Computed values

Q: What does r2SCAN+rVV10 give for the (010) surface of orthorhombic BaCaO2 [Pnma] (5.5 Å film)?
A: The theoretical band gap is 1.67 eV.

Q: What does HSE06 give for B substituting for C (next to 3 Hf and 3 Ta) in V2HfTa2C5 [R3m] (1 in 20) (remark: doubtful)?
A: The substitution energy is 0.71 eV.

Task: estimate the rVV10 result for Si4SOSe6 [Cm].
Answer: energy of formation -0.63 eV per atom

Q: What does PET-OMAD-S (machine-learned potential) give for tetragonal Sr2InAu3Ge4 [P-4m2]?
A: The volume is 21.6 Å³ per atom.

Task: estimate the r²SCAN result for the (110) surface of orthorhombic PdNi3B2 [Fmm2] (5.6 Å film) (remark: doubtful: the cells may differ in a second way, such as a distortion that only some of them made, so their differences needn't come from the stated change).
Answer: density of states within about 0.2 eV of the Fermi level 0.627 states/eV per atom

Q: What does PBEsol give for a neutral O vacancy (next to 1 Pt and 2 Sn) in a sheet of SnPtO4 (36-atom cell) (remark: doubtful)?
A: The ionization potential is 7.01 eV.

Task: estimate the r²SCAN result for Cu replacing Ru (Cu_Ru) in tetragonal RuRhNi2Al4 [P4/mmm] (1 in 4).
Answer: lattice constant a 4.127 Å, lattice constant c 5.884 Å, mean distance from the doped site to its 8 nearest neighbours 2.519 Å and change in volume per atom -0.139 %

Q: What does BEEF-vdW give for the (110) surface of tetragonal YSc2Al [P4mm] (11.7 Å film)?
A: The work function is 3.33 eV.

Q: What does HSE06 give for a neutral Ni-on-Co antisite (next to 4 Co, 2 Ir and 6 Ni) in IrCo6Ni5 [Cmmm] (36-atom cell) (remark: doubtful: the cells may be in different spin or electronic states, so their differences needn't come from the stated change)?
A: The density of states within about 0.4 eV of the Fermi level is 0.328 states/eV per atom, the spin polarisation near the Fermi level is -33.62 %, the net spin moment of the cell is 48.96 μB and the largest spin moment on one atom is 2.238 μB.

Task: estimate the r²SCAN result for hexagonal CaLaPt4In2 [P-6m2].
Answer: energy of formation -0.92 eV per atom

Q: What does HSE06 give for a neutral La-on-Ag antisite in BaLaAgS3 [C2/m] (36-atom cell, from the pure elements) (remark: doubtful: it includes the strain energy of another functional's geometry)?
A: The defect formation energy is -1.79 eV.

Q: What does HSE06 give for NaF3 [R-3m]?
A: The volume is 15.5 Å³ per atom.

Task: estimate the r²SCAN result for V11Co [Immm].
Answer: volume 12.9 Å³ per atom

Q: What does DD-r2SCANH give for monoclinic Sr2AgAuO4 [C2/m]?
A: The theoretical widest gap near the Fermi level is 2.959 eV and the theoretical gap between filled and empty levels is 2.959 eV.

Q: What does r²SCAN give for cubic ScIrBi [F-43m]?
A: The lattice constant a is 6.449 Å, the density is 11.05 g/cm³, the mean distance to the nearest neighbour is 2.792 Å and the shortest distance between two atoms is 2.792 Å.

Task: estimate the PBEsol+D3 result for a sheet of AuF2 [Cmce] (4 layers).
Answer: work function 6.26 eV

Task: estimate the TASK result for As replacing Zn (As_Zn) (site 1 of 2) in orthorhombic Zn3V2O8 [Cmce] (1 in 6).
Answer: net spin moment of the cell 1 μB and largest spin moment on one atom 1.061 μB

Q: What does MACE-MPA-0 (machine-learned potential) give for the (010) surface of IrIn2BiO8 [Cmmm] (6.9 Å film) (remark: not the ground state)?
A: The surface energy is 0.32 J/m².

Q: What does r²SCAN give for tetragonal La2ScPt3Si4 [P-4m2]?
A: The lattice constant a is 4.264 Å and the lattice constant c is 10.58 Å.

Q: What does HSE06 give for monoclinic In5AsSb4 [C2/m]?
A: The density of states within about 0.4 eV of the Fermi level is 0.477 states/eV per atom.

Task: estimate the GW (G0W0@PBEsol) result for a neutral O-site vacancy (V_O) (site 5 of 5) in monoclinic Sc2HfSiO7 [Cm] (44-atom cell) (remark: doubtful).
Answer: theoretical widest gap near the Fermi level 3.491 eV

Task: estimate the HSE06 result for a film, in (10-10) orientation, of SrAl (about 12 Å thick, with Zn for the outermost Al).
Answer: theoretical band gap 0.00 eV

Task: estimate the r2SCAN+SOC result for the (100) surface of TiRh2Si [I4/mmm] (5.9 Å film).
Answer: density of states within about 0.2 eV of the Fermi level 0.567 states/eV per atom

Q: What does N12 give for Ir replacing Co (Ir_Co) (next to 8 Si) in tetragonal MoCo3Si5 [I-4m2] (1 in 12)?
A: The density of states within about 0.4 eV of the Fermi level is 0.318 states/eV per atom.

Q: What does PBEsol give for the (110) surface of orthorhombic Hf2Zn2Ga [Cmmm] (8.0 Å film)?
A: The density of states within about 0.2 eV of the Fermi level is 0.822 states/eV per atom.

Q: What does LDA give for Sb substituting for Ge (site 2 of 3) in TiGe3O8 [Pmmm] (1 in 9) (remark: doubtful: it includes the strain energy of another functional's geometry)?
A: The substitution energy is 2.83 eV.

Task: estimate the HSE06 result for orthorhombic Hf3ZrTi4As4 [Amm2].
Answer: density of states within about 0.4 eV of the Fermi level 0.412 states/eV per atom and energy of mixing from ZrTiAs and HfTiAs in the I4/mmm structure 0.170 meV/atom

Q: What does HSE06@PBE give for the (110) surface of low-cristobalite AlPO4 [C2221] (10.2 Å film)?
A: The electron affinity is 2.28 eV.

Q: What does HSE06 give for a neutral Zn-site vacancy (V_Zn) (site 1 of 2) in orthorhombic PtCu3Zn4 [Pmma] (32-atom cell)?
A: The density of states within about 0.4 eV of the Fermi level is 0.242 states/eV per atom.

Q: What does SCAN give for orthorhombic Sc4Sn2S7N [Immm] (far pair) (remark: doubtful: it includes the strain energy of another functional's geometry)?
A: The interaction energy of the pair (negative for attraction) is 0.335 eV.

Q: What does HSE06 give for cubic Pb2AlBiO6 [Fm-3m]?
A: The volume is 12.7 Å³ per atom.

Q: What does r²SCAN give for the (100) surface of Pt5Cu4 [I4/mmm] (8.1 Å film)?
A: The surface energy is 1.86 J/m².